When Ti2Ta3Mo4 (space group I4/mmm) is calculated with r²SCAN, the volume per atom is 16 Å3/atom.
We ran r²SCAN+rVV10 on YSbO₄ (space group P2₁/c) (no spin) and found that its D_calc is 5.58 g/cc and its cohesive energy per atom is 5.61 eV/atom.
When 6H-CaAlSi (space group P63/mmc) is calculated with r²SCAN, the G is 44 GPa and the Young's modulus E is 105 GPa.
When Rh₃CuAl₂ (11-20) (space group P-3m1) is calculated with r²SCAN, the adsorption energy of intact H₂O (r²SCAN) is -0.45 eV.
We ran BEEF-vdW, on RPBE's structures on Sr₂Rh₃P₃ (001) (space group Immm) and found that its CO adsorption energy (BEEF-vdW) is -1.34 eV.
We ran HSE on zinc-blende ZnS and found that its theoretical band-gap energy is 3.4 eV. Experimentally, it has a band gap of 3.6 eV (sphalerite).
When Ca₃SiO₅ (21-32) (space group P6₃mc) is calculated with r²SCAN (remark: perhaps lowered by a distortion), the γ_surf is 1.4 J m⁻².
When Ta₈Rh (space group I4/mmm) is calculated with r²SCAN, the volume per atom is 17 Å3/atom.
We ran r²SCAN+rVV10 on ThHS (space group I4/mmm) and found that its enthalpy of formation is -1.4 eV/atom.
We ran r²SCAN on Bi₂W₃O₁₀(TeO₃)₂ (space group C2/c) and found that its G is 41 GPa and its Young's modulus E is 100 GPa.
When the (100) surface of Ag8BiCd16Ga7S32 (space group Cm) is calculated with r²SCAN, the γ_surf is 0.4 J m⁻².
When Ta4NiGa (space group I422) is calculated with r²SCAN, the net magnetization is 0.0 μB/atom.
When Nb₅GaSn₂ (111) (space group I4/mcm) is calculated with r²SCAN+rVV10, the γ_surf is 2.3 J m⁻².
We ran r²SCAN on NaHf₂N₃ (space group P-3m1) and found that its elongation ratio of the Wulff shape is 1, its equilibrium morphology flatness is 1.465, its area fraction of the dominant facet family in the Wulff shape is 63 %, its ⟨γ⟩_Wulff is 1.33 J m⁻², its energy of formation of a 5 nm nanocrystal is -1.515 eV/atom and its particle sphericity from the Wulff construction is 0.84.
When half-Heusler LiInGe is calculated with r²SCAN+rVV10, the volume per atom is 21 Å3/atom.
We ran HSE on Rb₂SbBr₅ (space group I4mm) and found that its theoretical band-gap energy is 3.4 eV.